Q: What does HSE give for a pair made of an interstitial H atom and a Mn substitutional on Ga in wurtzite gallium(III) nitride [P6_3mc] (charge 0, spin 5/2, about C3v symmetry, nucleus: N with 4 Ga at 1.99 to 2.00 Å and 1 Mn at 2.46 Å, 2.46 Å from the atom with the most spin)?
A: The principal ¹⁴N hyperfine value (smallest in size) is 4.59 MHz, the principal ¹⁴N hyperfine value (middle in size) is 4.59 MHz, the principal ¹⁴N hyperfine value (largest in size) is 6.03 MHz and the core-polarization part of the isotropic ¹⁴N hyperfine coupling is -0.50 MHz.

Task: estimate the HSE result for a pair made of a Mg substitutional on Al and a Li substitutional on Al in w-aluminium nitride (charge 0, spin 3/2, about Cs symmetry, nucleus: N with 2 Al at 1.86 Å, 1 Li at 1.97 Å and 1 Mg at 2.08 Å, with the most spin).
Answer: principal ¹⁴N hyperfine value (smallest in size) -4.93 MHz, principal ¹⁴N hyperfine value (middle in size) -5.40 MHz, principal ¹⁴N hyperfine value (largest in size) 28.9 MHz and core-polarization part of the isotropic ¹⁴N hyperfine coupling -11.7 MHz

Task: estimate the HSE result for a pair made of an interstitial H atom and a Mg substitutional on B in zinc blende boron nitride (charge -1, spin 1/2, about C3v symmetry, nucleus: N with 4 B at 1.56 to 1.59 Å, 3.14 Å from the atom with the most spin, mean of 3 alike) (remark: this charge is never the stable one).
Answer: principal ¹⁴N hyperfine value (smallest in size) 6.37 MHz, principal ¹⁴N hyperfine value (middle in size) 6.39 MHz, principal ¹⁴N hyperfine value (largest in size) 7.00 MHz and core-polarization part of the isotropic ¹⁴N hyperfine coupling 0.09 MHz

Q: What does HSE give for Mg on In's site next to N on O's site in bixbyite In2O3 [Ia-3] (charge +2, spin 1, on the In site with 6 O at a mean 2.19 Å, about C1 symmetry, nucleus: N with 1 O at 1.26 Å, 1 Mg at 2.33 Å and 2 In at 2.51 to 2.55 Å, part of the defect and with the most spin)?
A: The principal ¹⁴N hyperfine value (smallest in size) is -15.6 MHz, the principal ¹⁴N hyperfine value (middle in size) is 34.8 MHz, the principal ¹⁴N hyperfine value (largest in size) is 39.1 MHz and the core-polarization part of the isotropic ¹⁴N hyperfine coupling is -33.5 MHz.